First-principles data

## Li4AgI (space group R-3m)
r2SCAN+rVV10 results
magnetic moment per atom: 0.03 Bohr magnetons per atom

## Cs2SrCdBr6 (space group P-3m1)
r2SCAN+rVV10 results
magnetic moment per atom: 0.00 Bohr magnetons per atom

## Ca2Sn3Te5 (space group R-3m)
r2SCAN+rVV10 results
magnetic moment per atom: 0.00 Bohr magnetons per atom

## LiCaFeSb2 (space group P2_1/c)
r2SCAN meta-GGA results
magnetic moment per atom: 0.00 Bohr magnetons per atom

## La2Th3Sn3C (space group P6_3/mcm)
r2SCAN+rVV10 results
magnetic moment per atom: 0.08 Bohr magnetons per atom

## KGa4 (space group I4/mmm)
r2SCAN meta-GGA results
magnetic moment per atom: 0.00 Bohr magnetons per atom

## Nb4NiGa (space group P4/mcc)
r2SCAN meta-GGA results
magnetic moment per atom: 0.00 Bohr magnetons per atom

## SrHg3 (space group P4/mbm)
r2SCAN+rVV10 results
magnetic moment per atom: 0.00 Bohr magnetons per atom

## KH3ClF3 (space group R3)
r2SCAN+rVV10 results
magnetic moment per atom: 0.00 Bohr magnetons per atom

## Hg7In4 (space group P4/mmm)
r2SCAN meta-GGA results
magnetic moment per atom: 0.00 Bohr magnetons per atom

## BaDyS2 (space group Fd-3m)
DFT (PBEsol) results
remark: 4f moments left out
magnetic moment per atom: 0.00 Bohr magnetons per atom

## LiPaN2 (space group R-3m)
optB86b-vdW results
magnetic moment per atom: 0.00 Bohr magnetons per atom

## CuPSe3 (space group P-31m)
r2SCAN meta-GGA results
remark: the magnetic order is undecided
magnetic moment per atom: 0.04 Bohr magnetons per atom

## SrTl3 (space group Pm-3m)
DFT (PBE) results
magnetic moment per atom: 0.00 Bohr magnetons per atom

## ScMnB2 (space group Pnma)
r2SCAN meta-GGA results
magnetic moment per atom: 0.00 Bohr magnetons per atom

## Be4P2Te (space group P3m1)
HSE06 hybrid DFT results
magnetic moment per atom: 0.00 Bohr magnetons per atom

## MoCoB4 (space group P-6m2)
r2SCAN meta-GGA results
magnetic moment per atom: 0.00 Bohr magnetons per atom

## Nb2MoPd2 (space group I4/mmm)
r2SCAN meta-GGA results
magnetic moment per atom: 0.00 Bohr magnetons per atom

## SbOF (antimony(III) oxyfluoride) (space group P2_12_12_1)
r2SCAN+D4 results
magnetic moment per atom: 0.00 Bohr magnetons per atom

## SrTa2N2 (space group P-3m1)
r2SCAN meta-GGA results
magnetic moment per atom: 0.00 Bohr magnetons per atom

## Rb3HfBi3 (space group Cm)
DFT (PBE) results
magnetic moment per atom: 0.00 Bohr magnetons per atom

## BaSn2S2 (space group P-3m1)
r2SCAN meta-GGA results
magnetic moment per atom: 0.00 Bohr magnetons per atom

## HgCl (space group R3m)
HSE06+D3 results
magnetic moment per atom: 0.00 Bohr magnetons per atom

## KIrCdH6 (space group R3m)
vdW-DF3-opt2 results
magnetic moment per atom: 0.00 Bohr magnetons per atom

## PbZrI6 (space group R3)
rev-vdW-DF2 results
magnetic moment per atom: 0.00 Bohr magnetons per atom

## Ca4CdO5 (space group I4/m)
r2SCAN meta-GGA results
magnetic moment per atom: 0.00 Bohr magnetons per atom

## Lu3Si5H (space group P-62m)
r2SCAN meta-GGA results
magnetic moment per atom: 0.00 Bohr magnetons per atom

## CsPbClF2 (space group P4mm)
DFT (PBEsol) results
magnetic moment per atom: 0.00 Bohr magnetons per atom

## Be8B3 (space group I4/mmm)
r2SCAN meta-GGA results
magnetic moment per atom: 0.00 Bohr magnetons per atom

## CaPdTe (space group F-43m)
r2SCAN+rVV10 results
magnetic moment per atom: 0.00 Bohr magnetons per atom

## Na3Cu3P2 (space group Cmcm)
r2SCAN+rVV10 results
magnetic moment per atom: 0.00 Bohr magnetons per atom

## LiZrP (space group P63/mmc)
r2SCAN meta-GGA results
magnetic moment per atom: 0.00 Bohr magnetons per atom